Computed values

r²SCAN predicts that the Ca-Sc-Pt compound CaSc5Pt6 [Cmmm] has a reflectivity for light of wavelength 450 nm of 31 %, a reflectivity for light of wavelength 550 nm of 57 %, a reflectivity for light of wavelength 633 nm of 60 % and a reflectivity for light of wavelength 650 nm of 62 %. r²SCAN gives Zr3Cu3Al2 [P63/mcm] a reflectivity for light of wavelength 450 nm of 57 %, a reflectivity for light of wavelength 550 nm of 58 %, a reflectivity for light of wavelength 633 nm of 60 % and a reflectivity for light of wavelength 650 nm of 59 %. r²SCAN gives Sc2FeNiC (scandium iron nickel carbide) [P4/mmm] a reflectivity for light of wavelength 450 nm of 46 %, a reflectivity for light of wavelength 550 nm of 46 %, a reflectivity for light of wavelength 633 nm of 45 % and a reflectivity for light of wavelength 650 nm of 45 %. r²SCAN predicts that La3MgZn8 [R3m] has a reflectivity for light of wavelength 450 nm of 69 %, a reflectivity for light of wavelength 550 nm of 70 %, a reflectivity for light of wavelength 633 nm of 71 % and a reflectivity for light of wavelength 650 nm of 71 %. r²SCAN predicts that the Pt-Ag-Zn compound Pt4AgZn5 [P4/mmm] has a reflectivity for light of wavelength 450 nm of 49 %, a reflectivity for light of wavelength 550 nm of 59 %, a reflectivity for light of wavelength 633 nm of 64 % and a reflectivity for light of wavelength 650 nm of 64 %. r²SCAN gives Au4GaAl [P4/mmm] a reflectivity for light of wavelength 450 nm of 60 %, a reflectivity for light of wavelength 550 nm of 68 %, a reflectivity for light of wavelength 633 nm of 69 % and a reflectivity for light of wavelength 650 nm of 69 %. r2SCAN+rVV10 predicts that FrKPo4 [P4/mmm] has a reflectivity for light of wavelength 450 nm of 69 %, a reflectivity for light of wavelength 550 nm of 69 %, a reflectivity for light of wavelength 633 nm of 69 % and a reflectivity for light of wavelength 650 nm of 69 %. r²SCAN predicts that the Ir-Pt-Zn compound IrPt2Zn3 [Cmmm] has a reflectivity for light of wavelength 450 nm of 52 %, a reflectivity for light of wavelength 550 nm of 56 %, a reflectivity for light of wavelength 633 nm of 59 % and a reflectivity for light of wavelength 650 nm of 59 %.